formula  case  method  remark  result
GaSb (F-43m) at a substitutional Mg doping level of 2.7×10²⁰ cm⁻³ (Ga-site dopant fraction x = 1.56%)  regular array of uncharged dopant atoms, r2SCAN+rVV10-optimized cell of the undoped host, spin-orbit effects omitted  TASK on r²SCAN geometries  the same calculation in HSE06 missed its lab check  theoretical Δ(E_C − E_V) of the pristine host with the same density p of jellium-compensated holes 0.000 eV; optical band gap widening (undoped host, same hole concentration, jellium background) 0.321 eV; optical mass m_opt with the acceptors replaced by host atoms and jellium at the same hole count 0.293 m_e; unscreened free-carrier plasma energy of the dopant-free host under p-type jellium doping to the same carrier concentration 1.14 eV
GaAlAs2 (P-4m2) with Mg on 12.5% of the Ga sites (1.4×10²¹ cm⁻³)  ordered alloy, periodic array of neutral dopants, at the undoped r2SCAN lattice, no spin-orbit coupling  TASK on r²SCAN geometries  the same calculation in HSE06 missed its lab check  theoretical Δ(E_C − E_V) of the pristine host with the same density p of jellium-compensated holes 0.029 eV; optical mass m_opt with the acceptors replaced by host atoms and jellium at the same hole count 0.507 m_e; unscreened free-carrier plasma energy of the dopant-free host under p-type jellium doping to the same carrier concentration 1.93 eV
cubic BN (F-43m) doped with S on 3.12% of the N sites (2.7×10²¹ cm⁻³)  non-SOC calculation, ordered array of neutral impurities, host at its undoped r2SCAN lattice constants  DFT-r2SCAN  the same calculation in HSE06 missed its lab check  theoretical change in E_g on adding as many electrons to the undoped host in jellium -0.023 eV; optical effective mass m*_opt of the dopant-free host with as many extra electrons and a uniform neutralizing background 0.441 m_e; unscreened plasma energy ħω_p of the undoped host at the same electron density in jellium 2.88 eV
AlAs (F-43m) at a substitutional Zn doping level of 3.4×10²⁰ cm⁻³ (Al-site dopant fraction x = 1.56%)  non-SOC calculation, ordered array of neutral impurities, host at its undoped r2SCAN lattice constants  DFT-r2SCAN  the same calculation in HSE06 missed its lab check  theoretical Δ(E_C − E_V) of the pristine host with the same density p of jellium-compensated holes 0.012 eV; optical mass m_opt with the acceptors replaced by host atoms and jellium at the same hole count 0.540 m_e; unscreened free-carrier plasma energy of the dopant-free host under p-type jellium doping to the same carrier concentration 0.934 eV
rutile-phase GeO2 (space group P42/mnm) with 1.04% of the O atoms replaced by H (7.5×10²⁰ cm⁻³)  non-SOC calculation, ordered array of neutral impurities, host at its undoped r2SCAN lattice constants  TASK on r²SCAN geometries  the same calculation in HSE06 missed its lab check  theoretical change in E_g on adding as many electrons to the undoped host in jellium -0.006 eV; optical band gap widening (undoped host, same electron concentration, jellium background) 0.987 eV; optical effective mass m*_opt of the dopant-free host with as many extra electrons and a uniform neutralizing background 0.427 m_e; unscreened plasma energy ħω_p of the undoped host at the same electron density in jellium 1.55 eV
GaAlAs2 (P-4m2) with Zn on 12.5% of the Ga sites (1.4×10²¹ cm⁻³)  ordered alloy, periodic array of neutral dopants, at the undoped r2SCAN lattice, no spin-orbit coupling  LAK on r²SCAN geometries  the same calculation in HSE06 missed its lab check  theoretical Δ(E_C − E_V) of the pristine host with the same density p of jellium-compensated holes 0.018 eV; optical band gap widening (undoped host, same hole concentration, jellium background) 0.340 eV; optical mass m_opt with the acceptors replaced by host atoms and jellium at the same hole count 0.529 m_e; unscreened free-carrier plasma energy of the dopant-free host under p-type jellium doping to the same carrier concentration 1.89 eV
R3m-structured InGaZnO4 with 4.9×10²⁰ Sn atoms per cubic centimeter in place of 4% of its Zn atoms  host crystal with unmixed Ga and Zn layers at its undoped r2SCAN lattice constants, regularly spaced neutral dopants, without spin-orbit effects  LAK on r²SCAN geometries  the same calculation in HSE06 missed its lab check  theoretical change in E_g on adding as many electrons to the undoped host in jellium 0.012 eV; optical band gap widening (undoped host, same electron concentration, jellium background) 1.133 eV; optical effective mass m*_opt of the dopant-free host with as many extra electrons and a uniform neutralizing background 0.415 m_e; unscreened plasma energy ħω_p of the undoped host at the same electron density in jellium 1.81 eV
InAlP2 (P-4m2) with Be on 3.12% of the Al sites (3.4×10²⁰ cm⁻³)  ordered alloy, periodic array of neutral dopants, at the undoped r2SCAN lattice, no spin-orbit coupling  DFT-r2SCAN  the same calculation in HSE06 missed its lab check  theoretical Δ(E_C − E_V) of the pristine host with the same density p of jellium-compensated holes 0.014 eV; optical mass m_opt with the acceptors replaced by host atoms and jellium at the same hole count 0.590 m_e; unscreened free-carrier plasma energy of the dopant-free host under p-type jellium doping to the same carrier concentration 0.892 eV
InSb (F-43m) at a substitutional Si doping level of 2.3×10²⁰ cm⁻³ (Sb-site dopant fraction x = 1.56%)  regular array of uncharged dopant atoms, r2SCAN+rVV10-optimized cell of the undoped host, spin-orbit effects omitted  TASK on r²SCAN geometries  the same calculation in HSE06 missed its lab check  theoretical Δ(E_C − E_V) of the pristine host with the same density p of jellium-compensated holes 0.002 eV; optical band gap widening (undoped host, same hole concentration, jellium background) 0.272 eV; optical mass m_opt with the acceptors replaced by host atoms and jellium at the same hole count 0.353 m_e; unscreened free-carrier plasma energy of the dopant-free host under p-type jellium doping to the same carrier concentration 0.938 eV
GaSb (F-43m) at a substitutional Ca doping level of 5.5×10²⁰ cm⁻³ (Ga-site dopant fraction x = 3.12%)  neutral dopants in periodic images, cell of undoped host at r2SCAN+rVV10, 3m, no SOC  TASK on r²SCAN geometries  the same calculation in HSE06 missed its lab check; another form is close in energy, and other methods may prefer it  theoretical Δ(E_C − E_V) of the pristine host with the same density p of jellium-compensated holes 0.001 eV; optical band gap widening (undoped host, same hole concentration, jellium background) 0.505 eV; optical mass m_opt with the acceptors replaced by host atoms and jellium at the same hole count 0.307 m_e; unscreened free-carrier plasma energy of the dopant-free host under p-type jellium doping to the same carrier concentration 1.57 eV
antimony-doped R3m InGaZnO4 with a dopant concentration of 3.1×10²¹ cm⁻³ (25% of the zinc sites)  Ga/Zn layered crystal (distinct Ga and Zn layers), neutral dopant superlattice, pristine r2SCAN lattice constants, dopant site symmetry 1, without spin-orbit coupling  LAK on r²SCAN geometries  the same calculation in HSE06 missed its lab check; the host is distorted throughout the cell; another form is close in energy, and other methods may prefer it  theoretical change in E_g on adding as many electrons to the undoped host in jellium 0.034 eV; optical band gap widening (undoped host, same electron concentration, jellium background) 2.003 eV; optical effective mass m*_opt of the dopant-free host with as many extra electrons and a uniform neutralizing background 0.644 m_e; unscreened plasma energy ħω_p of the undoped host at the same electron density in jellium 2.56 eV
Pmc21 MgZnO2 doped with 2.6×10^21 cm^-3 Nb on Mg sites (12.5% substitution)  ordered alloy, periodic dopants in charge state q = 0, undoped lattice parameters from r2SCAN, w/o SOC  TASK on r²SCAN geometries  the same calculation in HSE06 missed its lab check  theoretical change in E_g on adding as many electrons to the undoped host in jellium -0.184 eV; optical band gap widening (undoped host, same electron concentration, jellium background) 1.350 eV; optical effective mass m*_opt of the dopant-free host with as many extra electrons and a uniform neutralizing background 0.593 m_e; unscreened plasma energy ħω_p of the undoped host at the same electron density in jellium 2.48 eV